{"compound": "Zn on W's site in free-standing monolayer 2H-WS2", "method": "r2SCAN+rVV10", "remark": "a lower bound, as the guest's own compounds aren't counted; not checked against measurements", "formation energy when neutral (W-rich, with Zn from hcp Zn) [eV]": 5.06, "formation energy when neutral (S-rich, with Zn from hcp Zn) [eV]": 2.51}
{"compound": "Mo-site Ru in free-standing 2H-MoTe2 single layer", "method": "rev-vdW-DF2", "remark": "not checked against measurements", "formation energy when neutral (from hcp Ru and bcc Mo) [eV]": 1.15}
{"compound": "an adatom of Pt on free-standing monolayer InSe", "method": "rev-vdW-DF2", "remark": "not checked against measurements", "formation energy when neutral (from fcc Pt) [eV]": 1.62}
{"compound": "an adatom of Hf on free-standing monolayer 2H-MoS2", "method": "rev-vdW-DF2", "remark": "the same atoms are lower as another defect; not checked against measurements", "formation energy when neutral (from hcp Hf) [eV]": 3.57}
{"compound": "Cr substituting for W adjacent to V_Se in free-standing monolayer 2H-WSe2", "method": "rev-vdW-DF2", "remark": "its spin or shape changed in this method; not checked against measurements", "formation energy when neutral (from bcc Cr, bcc W and solid Se) [eV]": 3.08}
{"compound": "N-site Pd substitutional in a freestanding hexagonal BN sheet", "method": "HSE", "remark": "a hybrid suits the metal reservoir poorly; not checked against measurements", "formation energy when neutral (from fcc Pd and N2 gas) [eV]": 6.84}
{"compound": "Hf-substitutional Se in freestanding ML 1T-HfSe2", "method": "r2SCAN+rVV10", "remark": "depends on the cell's size; not checked against measurements", "formation energy when neutral (from solid Se and hcp Hf) [eV]": 5.40, "formation energy when neutral (Hf-rich) [eV]": 7.60, "formation energy when neutral (Se-rich) [eV]": 1.00}
{"compound": "Sn-substitutional Si in freestanding ML 1T-SnSe2", "method": "r2SCAN+rVV10", "remark": "not checked against measurements", "formation energy when neutral (from diamond-structure Si and α-Sn) [eV]": 0.44}
{"compound": "Sn-substitutional Ga in freestanding ML 1T-SnS2", "method": "r2SCAN+rVV10", "remark": "a lower bound, as the guest's own compounds aren't counted; not checked against measurements", "formation energy when neutral (Sn-rich, with Ga from solid Ga) [eV]": 1.17, "formation energy when neutral (S-rich, with Ga from solid Ga) [eV]": -0.21}
{"compound": "Br on S's site in free-standing monolayer 1T-ZrS2", "method": "rev-vdW-DF2", "remark": "depends on the cell's size; not checked against measurements", "formation energy when neutral (from solid Br and α-S) [eV]": 0.08}
{"compound": "Mo-site Re in free-standing 2H-MoSe2 single layer", "method": "HSE", "remark": "a hybrid suits the metal reservoir poorly; not checked against measurements", "formation energy when neutral (from hcp Re and bcc Mo) [eV]": 1.76}
{"compound": "S-substitutional H in freestanding ML 1T-PtS2", "method": "HSE", "remark": "a hybrid suits the metal reservoir poorly; a lower bound, as the guest's own compounds aren't counted; not checked against measurements", "formation energy when neutral (Pt-rich, with H from H2 gas) [eV]": 1.26, "formation energy when neutral (S-rich, with H from H2 gas) [eV]": 1.98}